Within r2SCAN on r2SCAN+rVV10 geometries, a surface Hf atom (bonded to 6 O, and to O of the adsorbate; 1.6 Å below the adsorbate-free surface's top heavy atom; one of 2 alike) beside the adsorbed product of the step O-H* + Hf(OiPr)4 → O-Hf(OiPr)3* + iPrOH on surface-hydroxylated m-HfO2(-111) (2.3 OH_t and 2.3 OH_br per nm²) (surface coverage 0.76 nm⁻²) (remark: the product may have lower forms) is found to have a ground-state QTAIM charge of Hf of 2.67 e and a Bader charge on Hf in the core-hole state, including the charge of the hole of 2.83 e.
Within r2SCAN, the H-vacancy pair (H_i–V_Zr) in HZO (space group Pc) (polar orthorhombic phase, Hf and Zr in alternate (001) planes, charge -3, atom: Hf with 7 O at 1.99 to 2.29 Å, 3.4 Å from the defect) is found to have a Hf Bader charge q (ground state) of 2.63 e and a Bader charge difference Δq of Hf (defective minus pristine crystal) of -0.03 e.